Relaxed structures from a DFT study of these cases:
- (cyclopentadienyl)tris(dimethylamido)hafnium adsorbed on a full inhibitor layer of octylphosphonic acid (bound by OctPO3H2 → PC8H18O3* + ½ H2; 5.7 per nm²) on bare Ru(0001)
- the reaction HfCp(NMe2)3 → C11H22HfN3* + H* (by C-H scission; HfCp(NMe2)3 = (cyclopentadienyl)tris(dimethylamido)hafnium) at a full inhibitor layer of octylphosphonic acid (bound by OctPO3H2 → PC8H18O3* + ½ H2; 5.7 per nm²) on bare Ru(0001)
- the reaction HfCp(NMe2)3 → Hf(C5H5)(NMe2)2* + NMe2* (HfCp(NMe2)3 = (cyclopentadienyl)tris(dimethylamido)hafnium) at a full inhibitor layer of octylphosphonic acid (bound by OctPO3H2 → PC8H18O3* + ½ H2; 5.7 per nm²) on bare Ru(0001)
- the reaction [C8H18O3P]H* + HfCp(NMe2)3 → [C8H18O3P]Hf(C5H5)(NMe2)2* + HNMe2 (HfCp(NMe2)3 = (cyclopentadienyl)tris(dimethylamido)hafnium) at a full inhibitor layer of octylphosphonic acid (bound by OctPO3H2 → PC8H18O3* + ½ H2; 5.7 per nm²) on bare Ru(0001)
- (cyclopentadienyl)tris(dimethylamido)hafnium adsorbed on a full inhibitor layer of octylphosphonic acid (bound by OctPO3H2 → PC8H18O3* + ½ H2; 5.7 per nm²), less one molecule per cell, on bare Ru(0001)
- the reaction [C8H17O3P]H* + HfCp(NMe2)3 → [C8H17O3P]Hf(C5H5)(NMe2)2* + HNMe2 (HfCp(NMe2)3 = (cyclopentadienyl)tris(dimethylamido)hafnium) at a full inhibitor layer of octylphosphonic acid (bound by OctPO3H2 → PC8H18O3* + ½ H2; 5.7 per nm²), less one molecule per cell, on bare Ru(0001)
- the reaction HfCp(NMe2)3 → C11H22HfN3* + H* (by C-H scission; HfCp(NMe2)3 = (cyclopentadienyl)tris(dimethylamido)hafnium) at a full inhibitor layer of octylphosphonic acid (bound by OctPO3H2 → PC8H18O3* + ½ H2; 5.7 per nm²), less one molecule per cell, on bare Ru(0001)
- the reaction HfCp(NMe2)3 → Hf(C5H5)(NMe2)2* + NMe2* (HfCp(NMe2)3 = (cyclopentadienyl)tris(dimethylamido)hafnium) at a full inhibitor layer of octylphosphonic acid (bound by OctPO3H2 → PC8H18O3* + ½ H2; 5.7 per nm²), less one molecule per cell, on bare Ru(0001)

They can include metastable forms and reference structures, such as a clean host or a free molecule. Learned potentials proposed many of the starting structures, and made any amorphous part.

A slab (C72H162O27P9Ru100), relaxed in r2SCAN+rVV10 with the first 50 atoms held:
370
Lattice="13.485 0 0 -6.7425 11.6784 0 0 0 35" pbc="T T F"
Ru 0 1.557 6
Ru 2.697 1.557 6
Ru 5.394 1.557 6
Ru 8.091 1.557 6
Ru 10.788 1.557 6
Ru -1.349 3.893 6
Ru 1.348 3.893 6
Ru 4.045 3.893 6
Ru 6.742 3.893 6
Ru 9.439 3.893 6
Ru -2.697 6.229 6
Ru 0 6.229 6
Ru 2.697 6.229 6
Ru 5.394 6.229 6
Ru 8.091 6.229 6
Ru -4.046 8.564 6
Ru -1.349 8.564 6
Ru 1.348 8.564 6
Ru 4.045 8.564 6
Ru 6.742 8.564 6
Ru -5.394 10.9 6
Ru -2.697 10.9 6
Ru 0 10.9 6
Ru 2.697 10.9 6
Ru 5.394 10.9 6
Ru 1.348 0.779 8.126
Ru 4.045 0.779 8.126
Ru 6.742 0.779 8.126
Ru 9.439 0.779 8.126
Ru 12.136 0.779 8.126
Ru 0 3.114 8.126
Ru 2.697 3.114 8.126
Ru 5.394 3.114 8.126
Ru 8.091 3.114 8.126
Ru 10.788 3.114 8.126
Ru -1.349 5.45 8.126
Ru 1.348 5.45 8.126
Ru 4.045 5.45 8.126
Ru 6.742 5.45 8.126
Ru 9.439 5.45 8.126
Ru -2.697 7.786 8.126
Ru 0 7.786 8.126
Ru 2.697 7.786 8.126
Ru 5.394 7.786 8.126
Ru 8.091 7.786 8.126
Ru -4.046 10.121 8.126
Ru -1.349 10.121 8.126
Ru 1.348 10.121 8.126
Ru 4.045 10.121 8.126
Ru 6.742 10.121 8.126
Ru 2.7 1.551 10.232
Ru 8.098 1.555 10.245
Ru -1.352 3.899 10.248
Ru 1.35 3.894 10.23
Ru 4.055 3.901 10.249
Ru -5.398 10.896 10.249
Ru -0.005 1.552 10.253
Ru 5.397 1.556 10.253
Ru 10.789 1.562 10.261
Ru 6.746 3.898 10.261
Ru 9.441 3.904 10.258
Ru -2.696 6.238 10.276
Ru -0.004 6.229 10.252
Ru 2.705 6.226 10.265
Ru 5.399 6.233 10.282
Ru 8.094 6.235 10.278
Ru -4.046 8.556 10.273
Ru -1.36 8.557 10.268
Ru 1.349 8.558 10.257
Ru 4.053 8.559 10.277
Ru 6.742 8.553 10.269
Ru -2.697 10.896 10.255
Ru -0.001 10.893 10.253
Ru 2.702 10.894 10.256
Ru 5.392 10.895 10.256
Ru 2.7 3.103 12.234
Ru 1.361 0.782 12.269
Ru 4.055 0.784 12.285
Ru 6.754 0.784 12.279
Ru 9.444 0.775 12.286
Ru 12.124 0.785 12.296
Ru 0.013 3.126 12.269
Ru 5.396 3.102 12.283
Ru 8.114 3.095 12.265
Ru 10.813 3.146 12.289
Ru 1.329 5.429 12.262
Ru 4.051 5.449 12.31
Ru 6.756 5.445 12.327
Ru -1.342 5.455 12.269
Ru 9.454 5.467 12.326
Ru -0.005 7.776 12.293
Ru 2.696 7.77 12.304
Ru 5.415 7.778 12.34
Ru 8.085 7.785 12.296
Ru -4.053 10.132 12.286
Ru -1.347 10.121 12.288
Ru 1.351 10.099 12.272
Ru 4.051 10.127 12.302
Ru 6.738 10.12 12.278
Ru -2.72 7.791 12.357
O 8.256 3.043 14.322
O 2.715 3.075 14.274
O 1.147 5.364 14.348
O 1.417 10.008 14.348
O -1.323 10.248 14.33
O 6.762 10.227 14.338
O 1.371 0.746 14.403
O 4.199 0.782 14.357
O 6.725 0.769 14.408
O 12.039 0.912 14.413
O 11.068 3.308 14.404
O 0.107 7.679 14.433
O 0.046 2.951 14.543
O 6.897 5.105 14.538
O 3.956 5.336 14.523
O 9.385 5.371 14.511
O 3.968 10.204 14.507
O -4.195 10.275 14.541
O 9.272 0.597 14.583
H 0.758 2.252 14.638
O 5.227 3.232 14.611
H 5.935 3.972 14.626
H 8.298 0.877 14.651
O 2.578 7.437 14.723
O 5.228 8.023 14.677
O -3.158 8.086 14.684
H 4.744 8.92 14.688
H -3.93 9.283 14.728
P 5.438 0.02 14.828
H 3.274 6.698 14.756
P 12.093 2.332 14.926
P 3.796 3.875 14.941
P 8.26 4.431 14.934
P 2.605 10.712 14.949
P -5.558 11.003 14.907
P 1.16 6.731 14.981
H -2.997 5.75 15.455
H -0.619 8.395 15.509
H 6.163 5.713 15.671
O 7.559 7.996 15.81
P -2.564 7.756 16.035
P 6.111 7.761 15.981
O -2.359 6.207 16.122
O -1.2 8.43 16.346
O 5.772 6.291 16.405
C -1.376 11.558 16.627
C 11.972 2.256 16.713
C 3.397 3.599 16.675
H 2.304 3.68 16.675
C 8.247 4.073 16.706
C 0.966 6.42 16.744
C 2.348 10.572 16.718
C -5.882 11.022 16.67
H 6.519 11.18 16.661
H 3.597 2.529 16.812
H 8.945 3.234 16.807
H -0.079 6.11 16.837
H 1.257 10.586 16.816
H -2.444 11.416 16.831
H 10.911 2.043 16.867
H 7.252 3.641 16.873
H 1.561 5.52 16.919
H -0.913 10.599 16.872
H 12.504 1.357 17.032
H 2.651 9.554 16.967
H -5.738 9.994 17.01
H 5.556 1.957 17.247
H -1.514 4.371 17.195
H -3.651 9.448 17.19
H 5.283 9.699 17.164
H 1.338 1.363 17.299
H 4.269 8.269 17.34
C 5.304 8.623 17.338
H -4.486 7.927 17.441
C -3.501 8.388 17.427
H 9.377 0.895 17.456
C 5.921 0.968 17.54
H 7.013 1.013 17.452
H 8.034 6.069 17.507
C 1.481 0.333 17.645
C -1.109 3.437 17.591
H -0.017 3.542 17.6
H 3.811 5.489 17.624
H 0.827 8.416 17.565
H 2.563 0.184 17.727
H 4.043 11.542 17.659
C 2.949 11.555 17.708
H 5.072 4.314 17.845
C 3.984 4.424 17.806
C 8.542 5.136 17.759
H 9.614 5.349 17.772
C 1.304 7.464 17.8
H 2.387 7.634 17.819
H 7.023 8.598 18.646
C 5.978 8.266 18.664
H -1.745 8.64 18.663
H 6.006 7.175 18.767
C -2.768 8.266 18.763
H 13.223 0.247 18.894
C 0.824 0.115 19.005
H 4.413 0.658 19.028
C 5.511 0.651 18.976
C -1.633 3.182 19.002
H 10.754 3.162 18.962
H -2.69 7.208 19.043
C 3.374 4.021 19.14
H 2.278 4.077 19.067
H 6.996 4.578 19.141
C 8.091 4.664 19.137
H -0.236 6.817 19.133
H 1.385 11.224 19.134
C 2.482 11.202 19.113
C 0.842 7.002 19.175
H -0.942 11.293 19.203
H 12.149 2.17 19.308
H 3.599 2.966 19.346
H 8.468 3.648 19.32
H 2.758 10.164 19.321
H -5.784 10.741 19.285
H 1.304 6.035 19.409
H -3.493 10.103 19.61
H 5.244 9.957 19.783
H 1.115 2.041 19.945
H 5.776 2.602 19.866
H -1.538 5.165 19.858
H 4.23 8.528 19.878
H -4.513 8.713 19.949
C 5.275 8.864 19.872
C -3.467 9.037 19.874
H 7.147 1.533 20.076
H 9.487 1.453 20.054
C 6.05 1.56 20.07
C -1.202 4.148 20.095
H -0.106 4.194 20.144
H 3.59 5.932 20.109
H 8.19 6.595 20.085
H 0.649 8.944 20.093
C 9.76 0.405 20.231
H 10.858 0.376 20.233
C 1.309 0.981 20.155
H 2.397 0.883 20.259
C 3.844 4.88 20.304
C 8.53 5.569 20.278
H 9.627 5.612 20.307
C 1.136 7.982 20.302
H 2.212 8.192 20.341
H 4.94 4.843 20.367
C 5.927 8.479 21.192
H 6.979 8.796 21.182
C -2.793 8.866 21.227
H -1.748 9.199 21.157
H 5.94 7.385 21.286
H 13.034 0.676 21.353
C 5.512 1.144 21.434
H 4.414 1.186 21.408
C -1.756 3.717 21.448
H 10.632 3.709 21.4
C 0.638 0.574 21.461
H -2.757 7.797 21.476
H 5.761 0.088 21.611
H -1.464 2.675 21.63
C 3.244 4.447 21.633
H 2.148 4.468 21.559
H 6.908 5.109 21.611
C 8.006 5.106 21.629
H -0.395 7.248 21.612
H -5.923 11.183 21.63
C 2.494 11.629 21.586
H 1.397 11.658 21.576
C 0.679 7.459 21.655
H 2.759 10.575 21.729
H 3.507 3.398 21.824
H 8.294 4.058 21.79
H 1.164 6.494 21.849
H -3.487 10.693 22.133
H 5.204 10.178 22.293
H 5.762 3.032 22.444
H 4.181 8.758 22.408
C 5.228 9.086 22.399
H -4.544 9.315 22.389
C -3.488 9.617 22.353
H -1.641 5.599 22.499
H 9.487 1.815 22.646
C 6.008 1.975 22.608
H 0.875 2.418 22.557
C -1.314 4.561 22.635
H 3.41 6.349 22.632
H 8.209 6.996 22.643
H 0.474 9.368 22.638
C 1.098 1.351 22.685
H 7.103 1.927 22.659
H -0.216 4.598 22.671
H 10.847 0.722 22.785
C 9.75 0.756 22.769
H 2.191 1.279 22.772
C 3.688 5.301 22.811
C 8.491 5.946 22.801
H 9.588 5.93 22.832
C 0.958 8.399 22.82
H 4.785 5.29 22.877
H 2.034 8.611 22.875
C 5.876 8.726 23.727
H 6.927 9.046 23.715
C -2.857 9.375 23.715
H -1.804 9.688 23.689
H 5.893 7.634 23.843
H 12.851 0.918 23.877
C 5.415 1.519 23.935
H 4.321 1.586 23.875
H 10.543 4.005 23.919
H -2.85 8.296 23.922
C 0.457 0.842 23.969
C -1.846 4.025 23.957
C 9.21 0.242 24.097
H 8.114 0.289 24.08
H 5.64 0.455 24.083
H -1.535 2.98 24.066
H 2.006 4.842 24.063
C 3.101 4.839 24.138
H 6.846 5.51 24.109
C 7.941 5.472 24.139
H -0.587 7.625 24.084
H -6.069 11.451 24.074
C 0.485 7.833 24.151
H 2.718 10.859 24.192
H 3.383 3.794 24.312
H 8.196 4.414 24.279
H 0.968 6.865 24.32
H -3.59 11.17 24.638
C -3.571 10.095 24.85
H 5.131 10.437 24.785
H 4.129 9.01 24.937
C 5.171 9.351 24.922
H -4.618 9.771 24.871
H 5.698 3.386 24.998
C 5.917 2.323 25.125
H 0.688 2.652 25.141
H -1.719 5.863 25.104
C 0.921 1.587 25.212
H 9.487 2.068 25.234
H 7 2.223 25.234
C -1.388 4.823 25.168
H -0.297 4.839 25.241
H 3.254 6.744 25.161
H 8.197 7.345 25.2
H 0.296 9.734 25.178
C 9.74 1.007 25.301
H 2.004 1.497 25.339
C 3.544 5.7 25.311
C 8.453 6.29 25.317
C 0.756 8.754 25.332
H 10.83 0.938 25.362
H 4.632 5.678 25.423
H 9.54 6.221 25.394
H 1.829 8.919 25.467
H 0.447 1.199 26.116
H 5.455 1.995 26.059
H -1.78 4.404 26.097
H 9.329 0.622 26.236
C -2.934 9.846 26.208
H -1.902 10.206 26.229
H 3.106 5.364 26.253
H 8.03 5.947 26.264
H 0.362 8.341 26.263
C 5.836 9.023 26.251
H 6.866 9.392 26.275
H 5.872 7.943 26.414
H -2.913 8.777 26.438
H -3.479 10.349 27.009
H 5.303 9.472 27.091

A slab (C75H167HfN3O24P8Ru100), relaxed in r2SCAN+rVV10 with the first 50 atoms held:
378
Lattice="13.485 0 0 -6.7425 11.6784 0 0 0 37.5" pbc="T T F"
Ru 0 1.557 6
Ru 2.697 1.557 6
Ru 5.394 1.557 6
Ru 8.091 1.557 6
Ru 10.788 1.557 6
Ru -1.349 3.893 6
Ru 1.348 3.893 6
Ru 4.045 3.893 6
Ru 6.742 3.893 6
Ru 9.439 3.893 6
Ru -2.697 6.229 6
Ru 0 6.229 6
Ru 2.697 6.229 6
Ru 5.394 6.229 6
Ru 8.091 6.229 6
Ru -4.046 8.564 6
Ru -1.349 8.564 6
Ru 1.348 8.564 6
Ru 4.045 8.564 6
Ru 6.742 8.564 6
Ru -5.394 10.9 6
Ru -2.697 10.9 6
Ru 0 10.9 6
Ru 2.697 10.9 6
Ru 5.394 10.9 6
Ru 1.348 0.779 8.126
Ru 4.045 0.779 8.126
Ru 6.742 0.779 8.126
Ru 9.439 0.779 8.126
Ru 12.136 0.779 8.126
Ru 0 3.114 8.126
Ru 2.697 3.114 8.126
Ru 5.394 3.114 8.126
Ru 8.091 3.114 8.126
Ru 10.788 3.114 8.126
Ru -1.349 5.45 8.126
Ru 1.348 5.45 8.126
Ru 4.045 5.45 8.126
Ru 6.742 5.45 8.126
Ru 9.439 5.45 8.126
Ru -2.697 7.786 8.126
Ru 0 7.786 8.126
Ru 2.697 7.786 8.126
Ru 5.394 7.786 8.126
Ru 8.091 7.786 8.126
Ru -4.046 10.121 8.126
Ru -1.349 10.121 8.126
Ru 1.348 10.121 8.126
Ru 4.045 10.121 8.126
Ru 6.742 10.121 8.126
Ru 8.099 1.556 10.244
Ru -1.355 3.898 10.249
Ru 1.352 3.893 10.245
Ru -4.045 8.559 10.249
Ru -1.358 8.563 10.248
Ru -0.001 1.552 10.253
Ru 2.7 1.555 10.253
Ru 5.39 1.562 10.266
Ru 10.786 1.561 10.259
Ru 4.05 3.897 10.259
Ru 6.74 3.899 10.259
Ru 9.441 3.903 10.261
Ru -2.7 6.233 10.261
Ru -0.004 6.234 10.255
Ru 2.694 6.228 10.267
Ru 5.398 6.234 10.262
Ru 8.098 6.232 10.275
Ru 1.347 8.566 10.262
Ru 4.048 8.553 10.253
Ru 6.742 8.559 10.251
Ru -5.398 10.891 10.257
Ru -2.699 10.904 10.266
Ru 0.003 10.888 10.256
Ru 2.697 10.897 10.259
Ru 5.398 10.891 10.261
Ru 1.355 0.776 12.274
Ru 4.048 0.795 12.315
Ru 6.759 0.778 12.265
Ru 9.446 0.78 12.291
Ru 12.135 0.775 12.284
Ru 0.005 3.122 12.274
Ru 2.692 3.115 12.279
Ru 5.391 3.13 12.31
Ru 8.094 3.102 12.266
Ru 10.805 3.139 12.301
Ru 1.309 5.441 12.276
Ru -1.361 5.474 12.268
Ru 4.052 5.477 12.299
Ru 6.75 5.489 12.317
Ru 9.455 5.48 12.348
Ru -2.712 7.771 12.277
Ru -0.032 7.791 12.305
Ru 2.705 7.771 12.31
Ru 5.418 7.778 12.274
Ru 8.092 7.782 12.284
Ru -4.04 10.099 12.303
Ru -1.353 10.117 12.286
Ru 1.364 10.109 12.308
Ru 4.062 10.084 12.286
Ru 6.737 10.087 12.315
O -1.277 10.274 14.347
O 1.358 0.721 14.392
O 9.467 0.689 14.398
O 12.113 0.836 14.415
O 8.061 3.05 14.35
O 2.709 3.17 14.364
O 11.007 3.189 14.435
O 1.057 5.434 14.366
O 1.546 10.085 14.438
O 4.173 0.801 14.49
O 6.72 0.757 14.488
O -0.003 2.957 14.539
O 5.265 3.343 14.534
O 3.968 5.431 14.472
O 0.042 7.774 14.478
O 4.03 10.148 14.539
O -4.19 10.22 14.497
O 6.765 10.167 14.481
O 9.351 5.302 14.584
H 6.851 1.713 14.701
H 0.766 2.34 14.663
H 6.118 4.523 14.658
O 6.87 5.244 14.673
H 3.215 6.669 14.684
O 2.549 7.459 14.653
H 4.884 10.613 14.709
P 12.079 2.258 14.932
P 3.883 3.948 14.912
P -5.515 10.985 14.923
P 2.669 10.957 14.933
P -1.384 11.664 14.928
P 8.197 4.416 15.002
P 1.113 6.815 14.973
H -4.052 9.257 14.961
H -0.914 8.324 15.5
H -3.064 5.759 15.557
O -3.918 8.093 15.579
O -2.45 6.178 16.264
O -1.458 8.468 16.355
P -2.789 7.692 16.479
C 12.044 2.159 16.725
C 3.733 3.908 16.706
C 8.2 3.955 16.746
H -0.553 10.54 16.739
C -5.492 11.059 16.719
C 2.649 11.066 16.741
C -1.221 11.404 16.703
H 2.927 0.757 16.777
H 8.925 3.131 16.773
C 1.02 6.572 16.755
H 7.217 3.494 16.909
H 2.664 3.934 16.942
H 1.648 5.694 16.935
H 4.801 11.145 16.92
H 9.118 0.427 16.955
H 12.649 1.287 16.989
H 11.01 1.907 16.987
H 4.074 2.912 17.003
H -0.009 6.262 16.963
H 5.505 5.106 17.072
H -5.05 10.115 17.056
H 1.832 10.439 17.104
H -2.188 11.026 17.051
H 6.955 11.033 17.065
H 1.401 1.491 17.174
H 0.046 3.646 17.176
C 1.994 0.581 17.319
H 7.021 1.163 17.282
H -1.596 4.232 17.335
H 4.007 5.963 17.317
H 2.44 8.075 17.348
H 4.103 9.63 17.428
C -0.956 3.365 17.521
C 4.492 4.992 17.472
C 3.952 10.713 17.459
C 6.058 0.789 17.647
H 9.506 5.38 17.641
H 0.76 8.544 17.579
H 5.39 1.654 17.704
C 1.459 7.707 17.67
C 8.522 4.958 17.837
H 7.807 5.789 17.821
H -3.606 9.088 18.134
C -3.235 8.058 18.182
H -4.092 7.445 18.468
H 5.972 9.192 18.747
C 2.229 0.329 18.801
H 10.481 0.627 18.874
H -1.265 8.577 18.859
H 0.135 10.968 18.945
H -3.861 11.129 18.907
C 3.954 11.229 18.895
C 6.235 0.176 19.035
C -0.913 3.024 19.005
C 4.554 4.656 18.956
H -0.331 2.102 19.137
H 9.147 3.377 19.144
H 5.099 3.711 19.074
C 1.544 7.253 19.125
H 1.276 0.031 19.248
C 8.552 4.299 19.212
H 2.21 6.382 19.187
C -2.117 7.987 19.213
H 6.042 11.625 19.167
H 3.794 1.742 19.299
H 3.539 4.453 19.325
H -1.757 6.956 19.307
H 11.559 2.791 19.361
H 3.126 10.775 19.449
H -1.481 11.479 19.382
H 7.545 3.986 19.51
H 0.694 4.359 19.498
H 6.202 5.953 19.472
H 0.562 6.907 19.465
H 2.168 2.347 19.569
H 3.008 8.71 19.643
C 2.799 1.452 19.652
C 5.754 9.578 19.75
C 5.266 11.023 19.651
H 7.825 1.418 19.782
H -0.897 5.02 19.819
C 5.2 5.706 19.846
H 4.622 6.638 19.803
C -0.302 4.1 19.884
H 10.165 5.499 19.948
H 1.374 9.197 20.032
C 6.818 1.106 20.085
H 6.219 2.025 20.139
C 2.063 8.341 20.05
H 4.951 8.948 20.146
H -5.641 9.93 20.215
C 9.164 5.194 20.279
H 8.579 6.12 20.362
H -2.934 9.532 20.463
H 7.272 8.328 20.613
C -2.558 8.507 20.575
C 6.989 9.388 20.633
H 5.146 11.445 20.654
H -3.404 7.916 20.944
C 2.875 0.998 21.107
H 3.454 0.065 21.151
H -0.599 9.101 21.224
C -0.182 3.668 21.338
H 5.84 4.263 21.301
C 5.29 5.215 21.285
H 1.864 0.731 21.446
H 0.373 2.72 21.385
H 0.728 11.221 21.408
C 6.877 0.464 21.465
H 2.971 7.036 21.495
C 2.285 7.893 21.489
H 9.831 3.597 21.551
C 9.277 4.541 21.648
H 4.279 4.974 21.643
C -1.431 8.488 21.595
H -1.179 3.452 21.743
H -1.038 7.466 21.673
H 5.866 0.152 21.761
H 4.494 2.259 21.76
H 1.494 4.937 21.784
H 6.973 6.389 21.945
H 1.344 7.527 21.915
H 3.765 9.396 21.935
H 8.279 4.269 22.012
C 3.481 1.991 22.084
H 2.904 2.925 22.074
C 6.79 9.808 22.086
H 6.535 10.872 22.14
C 0.514 4.694 22.217
H -0.055 5.632 22.208
H 5.416 7.139 22.237
H 8.486 1.647 22.267
H -2.518 5.702 22.298
C 5.944 6.177 22.262
C 2.851 8.989 22.384
H 2.144 9.828 22.428
C 7.459 1.373 22.538
H 5.928 9.27 22.494
H 6.894 2.315 22.562
H -4.622 10.142 22.626
C 9.971 5.428 22.672
H 9.417 6.373 22.764
H 8.309 8.492 22.896
H -2.219 10.001 22.905
C -1.836 8.975 22.977
C -5.475 9.543 22.952
H -2.668 8.368 23.354
H 4.108 0.499 23.495
C 3.534 1.434 23.502
H 1.243 3.274 23.641
C 0.694 4.221 23.65
H 0.14 9.548 23.589
H 6.474 4.669 23.693
C 5.955 5.636 23.685
H 3.812 7.635 23.747
H 2.52 1.157 23.816
C 3.153 8.51 23.799
C 7.452 0.749 23.927
H 1.281 11.493 23.899
H 10.676 3.857 23.961
C 10.108 4.792 24.048
H 4.924 5.424 23.995
H -0.297 7.912 24.029
C -0.686 8.936 23.971
H 7.815 9.774 24.003
H -0.284 3.985 24.087
H 2.399 5.481 24.103
H 6.426 0.464 24.188
H 5.152 2.688 24.208
H 4.728 9.941 24.231
H 2.228 8.159 24.266
H 0.4 0.433 24.447
H 9.115 4.512 24.416
H 7.66 6.745 24.431
C 4.142 2.398 24.509
C 1.422 5.229 24.524
H 3.55 3.313 24.586
H 0.857 6.161 24.604
H -1.707 6.014 24.697
C 6.61 6.577 24.682
H 6.115 7.553 24.686
C 3.793 9.581 24.669
H 9.062 1.923 24.785
H 3.126 10.442 24.774
H 11.277 0.556 25.029
C 8.022 1.663 25.001
H 7.459 2.599 25.06
C -2.697 5.713 25.052
C -0.057 1.093 25.17
H -3.283 6.625 25.206
H -1.495 10.415 25.303
C -1.062 9.409 25.368
C 12.052 1.156 25.48
H 4.211 1.954 25.506
H 1.576 4.85 25.537
H -4.119 10.326 25.631
H 6.572 6.182 25.7
H 4.017 9.218 25.674
H -1.855 8.766 25.765
H 7.986 1.195 25.987
C 0.617 2.015 26.004
H 1.68 2.212 26.011
H -2.567 5.229 26.022
H 0.913 10.083 25.952
H 7.821 8.529 26.161
C 0.125 9.421 26.321
H 0.558 8.422 26.419
C 11.871 2.135 26.491
H 2.62 0.114 26.629
C -4.313 10.715 26.644
C -0.348 2.669 26.81
H 9.968 0.094 26.914
H 10.931 2.407 26.948
C 7.598 8.995 27.131
N -5.659 10.424 27.091
H -0.157 9.762 27.319
H -3.56 10.264 27.309
H 6.558 8.773 27.377
Hf 13.27 0.249 27.55
H -0.142 3.423 27.554
H 2.916 10.185 27.625
C 3.377 11.167 27.807
H 8.24 8.505 27.879
N 4.78 11.044 28.122
H 2.817 11.632 28.634
H 4.587 9.168 29.089
N 0.554 0.896 29.333
C 4.96 10.185 29.285
H -4.393 11.497 29.339
H 6.016 10.104 29.558
H -1.152 2.072 29.699
C 1.83 0.574 29.929
H 2.485 1.456 30.009
C -0.168 1.863 30.131
H 0.37 2.821 30.217
H 4.421 10.573 30.162
H 1.707 0.178 30.95
H -0.335 1.495 31.155
